Computed values

1. GeTi2SnO8 [R3m]: hybrid DFT (HSE06) calculated band gap 5.4 eV